Calculations on the Ge-P pair (Ge(Si)–P(Si)) in low quartz (SiO2) (charge 0, spin 1/2, about C1 symmetry, nucleus: P with 4 O at 1.49 to 1.55 Å, part of the defect, 3.17 Å from the atom with the most spin) with hybrid DFT (HSE06) (remark: this charge is never the stable one; the isotropic part lacks core polarization) yield an isotropic ³¹P hyperfine coupling a of 8.15 MHz and an axial ³¹P hyperfine coupling b (A∥ = a + 2b) of 5.04 MHz.
Calculations on the Σ5 (001) twist grain boundary in fcc Ir with DFT (r2SCAN) (remark: this method missed its lab check) yield a grain boundary energy of 1.34 J/m² and an excess volume per area of 0.26 Å.
With RPBE on r2SCAN geometries, we obtain for Ru diffusing interstitially in Ti2AlC in P63/mmc (remark: not checked against measurements) a migration barrier (within the (001) plane) of 0.55 eV, a upper bound on the migration barrier (in all three dimensions) of 6.96 eV and a solution energy at the highest saddle (against bulk Ru) of 1.16 eV.
Calculations on the gas-phase dissociative ionization e⁻ + Cu(OH)(Me-amd) → Cu(Me-amd)⁺ + OH + 2 e⁻ (Me-amd: N,N'-dimethylacetamidinato) with ωB97M-V//ωB97X-D3(BJ) (remark: not checked against measurements) yield a thermochemical threshold energy at 0 K of 9.97 eV.
With HSE06 on r2SCAN geometries, we obtain for a Ga atom (neighbours O at 1.83, 1.91 and 1.91 Å; nearest metal Ga at 3.04 Å; 1.8 Å from the defect) with the most spin in its sphere at an O vacancy (charge +1; the missing O was bonded to 3 Ga; nearest metals Ga at 1.8 Å, Ga at 1.8 Å, Ga at 2.1 Å, Ga at 3.6 Å and Ga at 3.7 Å) in a-InGaO (In:Ga = 1:5) (remark: a learned potential made the glass; this form is never the stable one in HSE06) a net s spin on the atom (in its PAW sphere) of 0.132 electrons, a net p spin on the atom (in its PAW sphere) of 0.105 electrons and a net d spin on the atom (in its PAW sphere) of 0.012 electrons.
Calculations on t-Hf0.5Zr0.5O2:Ga (P42/nmc) with 12.5% Ga on the cation sublattice and 3.12% charge-compensating V_O on the O sublattice (Hf14Zr14Ga4O62 SQS supercell, one configuration, matched to the polar phase's (001) plane at -2% biaxial strain, own lowest-energy orientation) with DFT (LDA) (remark: not checked against measurements; the tetragonal cell is distorted, and is tetragonal only on average) yield a shortest edge of the pseudocubic cell of 4.875 Å, a middle edge of the pseudocubic cell of 5.071 Å and a longest edge of the pseudocubic cell of 5.088 Å.
With r2SCAN+rVV10//rev-vdW-DF2, we obtain for the reaction Ru(acac)3(g) + 9 (CH3)2NNH2(g) → Ru(s) + 9 CH3NCH2(g) + 9 HCN(g) + 6 CO(g) + 39/2 H2(g) (acac: acetylacetonate) (remark: this method missed its lab check, putting depositions too far uphill) an electronic reaction energy of 29.43 eV, a reaction free energy with each gas at 1 bar (200 °C) of 0.50 eV, a reaction free energy with each gas at 1 bar (300 °C) of -4.33 eV and a reaction free energy with each gas at 1 bar (400 °C) of -9.20 eV.
Calculations on the reaction O-H* + MoOF4 → O-MoF4(OH)* on hydroxylated monoclinic ZrO2(-111), with 4.5 bridging OH per nm² (1.33 nm² cell) with r2SCAN+rVV10 (remark: not checked against measurements; other bonds change too) yield a reaction energy (from the separated reactants to the adsorbed products) of -2.81 eV.
Calculations on CF2 on Si0.5Ge0.5(100)-(2×1):H, one H on every dimer atom (coverage 0.82 per nm², reacted: its C on 1 Ge and 1 Si, inserted into a surface bond, and in the surface 1 Ge-Si bond opened) with rev-vdW-DF2//r2SCAN+rVV10 (remark: not checked against measurements; one random arrangement of the alloy; other products may be lower) yield a reactive adsorption energy from the gas (negative if exothermic) of -2.22 eV.
With r2SCAN+rVV10, we obtain for tetragonal (P42/nmc) ZrO2 with Ce on 12.5% of the cation sites, with the dopants filling adjacent cation planes in turn, normal to the polar phase's c axis (stress-free, Zr28Ce4O64 cell) a shortest edge of the pseudocubic cell of 5.127 Å, a middle edge of the pseudocubic cell of 5.132 Å and a longest edge of the pseudocubic cell of 5.232 Å.
With optB88-vdW//rev-vdW-DF2, we obtain for the reaction Cu(P(CH3)3)(Cp)* → Cu(cyclo[CCHCHCHCH])(P(CH3)3)* + H* on Al-terminated θ-CuAl2(001) (remark: this method puts whole depositions too far uphill) a reaction energy (each species adsorbed separately) of -0.16 eV.
Calculations on an O atom (bonded to 1 Ga and 3 Zn; 3.01 Å from the defect) at an O vacancy (charge 0; the missing O was bonded to 1 Ga and 2 Zn; nearest metals Ga at 1.5 Å, Zn at 1.6 Å, Zn at 2.0 Å, Ga at 3.1 Å and Zn at 3.6 Å) in a-GaZnO (Ga:Zn = 1:2) with DFT (r2SCAN) (remark: not checked against measurements; a learned potential made the glass; with the core hole its sign may differ) yield an initial-state O 1s binding-energy shift (relative to its element's mean in the defect-free film) of -0.02 eV and an initial-state O 1s binding-energy shift (relative to the same atom without the defect) of 0.06 eV.
Calculations on a C atom (bonded to 3 H and O) of intact adsorbed SiMe3(OMe) on amorphous Al2O3 surface at a coverage of 7.2 OH per nm² (coverage 0.90 × 10¹⁴ cm⁻²) with r2SCAN+rVV10 (remark: one small patch, and a learned potential made the glass; the surface is metastable, as it has a lower form) yield a bond length C-H of 1.09 Å, a bond length C-O of 1.45 Å and a height above the adsorbate-free surface's top heavy atom of 0.3 Å.
With ωB97M-V/C-PCM//B3LYP-D4, we obtain for the aqueous cleavage of the B-N bond of B(NH2)(OH)-NHB(NH2)2 (a cluster model of boron nitride) by HF2⁻ (associative pathway, 3 additional explicit waters, etchant concentration 1 mol/L) (remark: this method missed its lab check; in ωB97M-V/SMD it lies below a neighboring minimum, so is no barrier from that side) a Gibbs energy of the third transition state relative to the separated reactants (H transfer, 25 °C) of 58.2 kJ/mol.
Calculations on a surface O atom (bonded to 2 Ti; 0.9 Å below the surface's top heavy atom; one of 6 alike) of OH-terminated anatase TiO2(001) (4.7 terminal OH nm⁻²) with r2SCAN ΔSCF on r2SCAN+rVV10 geometries (remark: the real surface's full reconstruction is left out) yield a core-level O 1s binding energy (from the vacuum level, calibrated to one measured line) of 535.73 eV, a core-level O 1s binding-energy shift (relative to the substrate's own line) of 0.08 eV, an initial-state part of the O 1s shift (relative to the substrate's own line) of -0.16 eV and a final-state (screening) part of the O 1s shift (relative to the substrate's own line) of 0.24 eV.
Calculations on the isolated neutral Br–In diatomic system (zero of energy at infinitely separated atoms, lowest electronic state obtained) with scalar-relativistic CCSD(T) (remark: not checked against measurements) yield an interaction energy (0.45 Å apart) of 3475.7 eV, an interaction energy (0.5 Å apart) of 2503.9 eV, an interaction energy (0.6 Å apart) of 1412.6 eV, an interaction energy (0.7 Å apart) of 852.7 eV, an interaction energy (0.8 Å apart) of 522.8 eV and an interaction energy (0.9 Å apart) of 319.1 eV.
With HSE06 at r2SCAN's lattice, we obtain for Al on Si's site next to interstitial H in 4H-SiC in P63mc (4H polytype, charge 0, Cs symmetry, local vibrational mode: the 2nd highest of 4, a bend or wag of H across its bond to C) a harmonic wavenumber of 1347 cm-1.
Calculations on the Σ3 (77-5)/(-1 -1 11)[1-10] asymmetric tilt grain boundary in rock-salt TiN with LAK + Landauer transport (remark: the same calculation in r2SCAN missed its lab check on pure metals' clean boundaries) yield a specific resistance of 1.97 fΩ m², a mean electron reflection probability (incident from the (77-5) grain) of 72.6 %, a mean electron reflection probability (incident from the (-1 -1 11) grain) of 68.7 % and a Landauer conductance per area of 0.3595 ×10¹⁵ S/m².
With ωB97M-V//ωB97X-D3(BJ), we obtain for gaseous ScCl2⁻ (singlet, anion of: scandium dichloride) an electronic energy of the triplet relative to the singlet of 0.40 eV.
With ωB97M-V//ωB97X-D3(BJ), we obtain for loss of F⁺ from gas-phase AlH2F⁺ leaving neutral AlH2 (remark: not checked against measurements) a dissociation energy at 0 K of 13.23 eV.
Calculations on gaseous SiF2(OMe) (name: difluoro(methoxo)silicon) with binary-encounter-Bethe (BEB) theory on Hartree-Fock orbitals with an ωB97M-V threshold (remark: not checked against measurements) yield a peak total electron-impact ionization cross section of 8.10 Å² and an electron energy at the peak of the ionization cross section of 98 eV.
With r2SCAN-D4//ωB97X-D3(BJ), we obtain for the gas-phase dissociative ionization e⁻ + CoMe(CO) → Co(CO)⁺ + CH3 + 2 e⁻ (remark: not checked against measurements) a thermochemical threshold energy at 0 K of 9.89 eV.
Calculations on the reaction MgCl(NH2)(g) + e⁻ → Mg(NH2)⁻(g) + Cl(g) with ωB97M-V//ωB97X-D3(BJ) (remark: not checked against measurements) yield a thermochemical threshold energy at 0 K of 3.86 eV.
With PBE0-D3(BJ), we obtain for the gas-phase reaction ScH3 + NH3 → ScH2(NH2) + H2 (remark: not checked against measurements) a reaction enthalpy at 298 K of -117.7 kJ/mol and a reaction entropy at 298 K and 1 bar of -17 J/(mol K).